Simulation summary

strontium lanthanum iron carbide Sr3LaFe4C4 in I4mm, #107 / GGA-PBEsol / density of electronic states g(E) within roughly 0.4 eV on either side of the Fermi level: 0.791 states/eV per atom / Hill-averaged shear modulus GH: 33.02 GPa / isotropic Young's modulus in the Voigt–Reuss–Hill (VRH) scheme: 84.24 GPa / elastic constant C11: 201.1 GPa / elastic constant C12: 12.30 GPa / elastic constant C13: 23.42 GPa
Al2In2N2PAs in Pmm2, #25 / TASK / density of electronic states g(E) within roughly 0.4 eV on either side of the Fermi level: 0.100 states/eV per atom
intermetallic Cu3Pt in Pm-3m, #221 / DFT-LDA / density of electronic states g(E) within roughly 0.4 eV on either side of the Fermi level: 0.483 states/eV per atom
intermetallic AuAgSn in Imm2, #44 / LDA (VWN) / density of electronic states g(E) within roughly 0.4 eV on either side of the Fermi level: 0.365 states/eV per atom
intermetallic Ti6HfNb2In3 in Cmmm, #65, (001) plane strained biaxially by +2.4%, remaining dimensions unchanged / GGA-PBEsol / density of electronic states g(E) within roughly 0.4 eV on either side of the Fermi level: 1.242 states/eV per atom / strain-induced change in total energy: 15.74 meV atom⁻¹ / average of the two in-plane principal stresses (tension taken as positive): 5.530 GPa
intermetallic Mg2ZnCdIn2 in P-4m2, #115 / HSE / density of electronic states g(E) within roughly 0.4 eV on either side of the Fermi level: 0.312 states/eV per atom / ω_max(Γ) of the simulation cell: 211.8 cm^-1
CrCo2Al in I4/mmm / r2SCAN+rVV10 / density of electronic states g(E) within roughly 0.4 eV on either side of the Fermi level: 0.756 states/eV per atom / spin polarization around the Fermi energy: 76.78 % / maximum local spin moment: 1.561 μ_B
V2CuPd5 in I4/mmm / r²SCAN / density of electronic states g(E) within roughly 0.4 eV on either side of the Fermi level: 0.844 states/eV per atom / ω_max(Γ) of the simulation cell: 276.1 cm^-1 / ΔE_mix vs. P4/mmm VCu3 and P4/mmm VPd3: -35.70 meV atom⁻¹
intermetallic CdMnSn in P4/nmm, #129 / rVV10 (remark: not the ground state) / density of electronic states g(E) within roughly 0.4 eV on either side of the Fermi level: 0.733 states/eV per atom / ω_max(Γ) of the simulation cell: 202.3 cm^-1 / maximum local spin moment: 3.329 μ_B
barium titanium sulfide Ba3Ti2S7 in I4/mmm, #139, at a pressure of 0.5 GPa / GGA-PBEsol / density of electronic states g(E) within roughly 0.4 eV on either side of the Fermi level: 0.263 states/eV per atom
intermetallic Ni5Pd3Ag2 in C2, #5 / BLYP / density of electronic states g(E) within roughly 0.4 eV on either side of the Fermi level: 1.420 states/eV per atom / spin polarization around the Fermi energy: -55.00 % / maximum local spin moment: 0.685 μ_B
barium niobium oxide BaNbO3 in Cmmm, #65, at the lattice parameters of SrNbO3 / DFT-LDA / density of electronic states g(E) within roughly 0.4 eV on either side of the Fermi level: 0.231 states/eV per atom
Ag3In3Te5Se in Cm, #8 / GGA-PBEsol / density of electronic states g(E) within roughly 0.4 eV on either side of the Fermi level: 0.462 states/eV per atom / Hill-averaged shear modulus GH: 22.47 GPa / isotropic Young's modulus in the Voigt–Reuss–Hill (VRH) scheme: 60.21 GPa / ω_max(Γ) of the simulation cell: 138.3 cm^-1 / ΔE_mix vs. R-3m AgInSe2 and R-3m AgInTe2: 5.954 meV atom⁻¹ / Poisson's ratio (Voigt–Reuss–Hill average): 0.340
ZrTiGeSi3 in C2, #5 / GGA-PBEsol / density of electronic states g(E) within roughly 0.4 eV on either side of the Fermi level: 0.358 states/eV per atom / ω_max(Γ) of the simulation cell: 399.0 cm^-1
intermetallic HfScTa2Ga2 in Imma, #74 / HSE / density of electronic states g(E) within roughly 0.4 eV on either side of the Fermi level: 0.533 states/eV per atom / ω_max(Γ) of the simulation cell: 235.1 cm^-1
lanthanum aluminum platinum germanide La4Al3PtGe4 in C2, #5 / GGA-PBEsol / density of electronic states g(E) within roughly 0.4 eV on either side of the Fermi level: 0.475 states/eV per atom / ω_max(Γ) of the simulation cell: 351.6 cm^-1 / ΔE_mix vs. I41md LaAlGe and I41md LaPtGe: 7.883 meV atom⁻¹